Computed values

crystal	functional	remark	result
free-standing monolayer BiOCl	G0W0 from r²SCAN	-	calculated E$_{g}$ 4.82 eV
gas-phase reaction YCp2(SiMe3) → YCp2 + SiMe3	r²SCAN-D4//PBE0-D3(BJ)	not checked against measurements	bond dissociation enthalpy, ΔH_298 225.6 kJ/mol